Simulation summary

Formula  Case  Method  Remark  Result
β-Si3N4(0001) (6.0 NH2/nm², 6.0 NH/nm²)  C atom (in C9H21O3Ti; bonded to H, O and 2 C; one of 3 alike) of the adsorbed product of the step N-H* + Ti(OiPr)4 → N-Ti(OiPr)3* + iPrOH, coverage 0.67 per nm²  HSE06 ΔSCF on r2SCAN+rVV10 geometries  not checked against measurements; the product may have lower forms  core-level C 1s binding-energy shift (relative to C bonded to H, O and 2 C in gaseous Ti(OiPr)4) -0.96 eV
Mo(110), with half a layer of O in threefold hollows (2×1)  C atom (in C12H27HfO3; bonded to 3 H and C; one of 9 alike) of reacted Hf(OtBu)4 (split into C12H27HfO3 (on O) and C4H9O (on Mo)), coverage 0.55 per nm²  RPBE ΔSCF on r2SCAN+rVV10 geometries  not checked against measurements; other products may be lower  core-level C 1s binding-energy shift (relative to C bonded to 3 H and C in gaseous Hf(OtBu)4, after adding the adsorbate-free surface's work function) -0.40 eV
ZrO2(-111) (monoclinic, hydroxylated, 2.3 terminal OH + 2.3 bridging OH + 2.3 H2O per nm²)  C atom (in C2H5Zn; bonded to 2 H, C and Zn) of the adsorbed product of the step O-H* + ZnEt2 → O-ZnEt* + C2H6, coverage 0.75 per nm²  PBEsol ΔSCF on r2SCAN+rVV10 geometries  not checked against measurements; the product may have lower forms  CLS of C 1s relative to C bonded to 2 H, C and Zn in diethylzinc vapour -1.00 eV
bare CoSi2(111) slab whose topmost trilayer is Si–Co–Si  C atom (bonded to 3 C and O) of intact adsorbed tBuOH, coverage 0.91 per nm²  RPBE ΔSCF on r2SCAN+rVV10 geometries  not checked against measurements  core-level C 1s binding-energy shift (relative to C bonded to O and 3 C in gaseous tBuOH, after adding the adsorbate-free surface's work function) -0.17 eV
hydroxylated hexagonal La2O3(0001) with a surface OH concentration of 10.0 × 10¹⁴ cm⁻²  C atom (in C12H29N3Ta; bonded to 3 H and C; one of 7 alike) of the adsorbed product of the step O-H* + Ta(NtBu)(NEt2)3 → O-Ta(NtBu)(NEt2)2* + HNEt2, coverage 0.83 per nm²  r2SCAN ΔSCF on r2SCAN+rVV10 geometries  not checked against measurements; one of several forms of this termination; the surface is metastable, as it has a lower form; the product may have lower forms; a little less sure, as it converged slowly  core-level C 1s binding-energy shift (relative to C bonded to 3 H and C in gaseous Ta(NtBu)(NEt2)3, C-C 1.53 Å) -1.38 eV; final-state (screening) part of the C 1s shift (relative to C bonded to 3 H and C in gaseous Ta(NtBu)(NEt2)3, C-C 1.53 Å) -0.93 eV
hydroxylated α-Al2O3(0001), with 15.3 bridging OH per nm²  C atom (in a molecule with no bond to the surface; bonded to 2 O and C) of intact adsorbed tBuCOOH, coverage 0.73 per nm²  HSE06 ΔSCF on r2SCAN+rVV10 geometries  not checked against measurements; less sure, as electrons probably drifted into a level that the hole pulls down  core-level C 1s binding-energy shift (relative to C bonded to 2 O and C in gaseous tBuCOOH) -1.46 eV
Ru(0001)-(2×2) with 0.25 ML of O in hcp sites  C atom (bonded to 3 H and Pt; C-Pt 2.12 Å) of intact adsorbed Pt(MeCp)Me3, coverage 0.99 per nm²  RPBE ΔSCF on r2SCAN+rVV10 geometries  not checked against measurements; partly dissociated, with a bond stretched by over 18%  C 1s XPS chemical shift vs. C bonded to 3 H and Pt in gas-phase (MeCp)PtMe3 (adsorbate-free surface work function added) -1.07 eV
bare Pd(111) surface  C atom (in C2H5Zn; bonded to 2 H, C and Zn) of the adsorbed product of the step ZnEt2 → ZnEt* + Et*, coverage 0.95 per nm²  PBEsol ΔSCF on r2SCAN+rVV10 geometries  not checked against measurements; the product may have lower forms  core-level C 1s binding-energy shift (relative to C bonded to 2 H, C and Zn in gaseous ZnEt2, after adding the adsorbate-free surface's work function) -1.20 eV
amorphous Si2N2O with 1.7 NH2, 3.4 OH and 3.4 NH per nm²  C atom (bonded to 3 H and C; one of 2 alike) of intact adsorbed acetone, coverage 0.85 per nm²  PBEsol ΔSCF on r2SCAN+rVV10 geometries  not checked against measurements; one small patch, and a learned potential made the glass; the surface is metastable, as it has a lower form  carbon 1s binding-energy shift relative to gas-phase acetone C bonded to 3 H and C -1.26 eV
pristine (10-10)-oriented slab of wurtzite-phase ZnO  C atom (in C2H6N; bonded to 3 H and N; one of 2 alike) of the adsorbed product of the step Zr(NMe2)4 → Zr(NMe2)3* + NMe2*, coverage 0.75 per nm²  PBEsol ΔSCF on r2SCAN+rVV10 geometries  not checked against measurements; the product may have lower forms  ΔEB C 1s relative to Zr(NMe2)4 in the gas phase, C with 3 H and N neighbours, averaged over 8 atoms -0.67 eV
α-cristobalite SiO2(101) surface with 4.9 single silanol groups per nm²  C atom (in a molecule with no bond to the surface; bonded to 3 H and N; one of 8 alike) of intact adsorbed Zr(NMe2)4, coverage 0.61 per nm²  PBEsol ΔSCF on r2SCAN+rVV10 geometries  not checked against measurements; at best metastable, as a reacted form is lower  ΔEB C 1s relative to Zr(NMe2)4 in the gas phase, C with 3 H and N neighbours, averaged over 8 atoms 0.35 eV
hydroxylated monoclinic HfO2(-111), with 2.3 terminal OH and 2.3 bridging OH per nm²  C atom (in C9H16HfN2; bonded to 3 H and N; one of 3 alike) of the adsorbed product of the step O-Hf(C5H5)(NMe2)2* + O → O-Hf(C5H5)(NMe2)(NMeCH2)* + OH (earlier: HfCp(NMe2)3 binds at O-H and loses NMe2 as HNMe2), coverage 0.76 per nm²  r2SCAN ΔSCF on r2SCAN+rVV10 geometries  not checked against measurements; the product may have lower forms  C 1s binding energy shift vs. C bound to 3 H and N in HfCp(NMe2)3 vapor -0.46 eV; C 1s core-electron binding-energy shift excluding final-state screening, relative to C coordinated by 3 H and N in gas-phase HfCp(NMe₂)₃ 0.59 eV; final-state contribution to the C 1s core-level shift relative to C bonded to 3 H and N in gas-phase HfCp(NMe2)3 -1.05 eV